Simulation summary

SrMg$_{11}$Ni in P-1, $\mathrm{v_{Mg}}^{0}$ (next to 10 Mg), calculated in a cell of 26 atoms
functional: HSE06
density of states within about 0.4 eV of the Fermi level: 0.441 states/eV per atom

RbCrI$_3$ (100) surface in C2/m, film 6.8 angstroms in thickness
functional: r2SCAN+rVV10
largest spin moment on one atom: 3.848 μB